Simulation summary

r²SCAN+D3(BJ) gives Si-site Bi in SiCl2 (Pnma) (1-in-8 replacement) a lattice parameter a of 6.611 Å, a length of lattice vector b of 3.856 Å, a c-axis lattice parameter of 13.56 Å, an average bond length at the dopant site (2 nearest neighbors) of 2.614 Å and a volume change per atom of 4.633 %.
r2SCAN meta-GGA predicts that W substituting for Mo in MoNi2Si3 (R3m) (1 in 4) has a lattice parameter a of 3.747 Å, a c-axis lattice parameter of 20.15 Å, an average bond length at the dopant site (10 nearest neighbors) of 2.608 Å and a volume change per atom of -0.055 %.
r2SCAN meta-GGA gives Pt-site Ca in WPt2 intermetallic (Immm) (25% Ca doping) a lattice parameter a of 2.724 Å, a length of lattice vector b of 4.176 Å, a c-axis lattice parameter of 8.809 Å, an average bond length at the dopant site (12 nearest neighbors) of 2.914 Å and a volume change per atom of 10.14 %.
HSE06+D3 predicts that SiTe (C2) has a lattice parameter a of 8.741 Å, a length of lattice vector b of 4.069 Å, a c-axis lattice parameter of 7.420 Å, a ρ_calc of 4.156 g/cm^3, an average nearest-neighbour interatomic distance of 2.450 Å and an angle β between the conventional lattice vectors a and c of 109.5 degrees.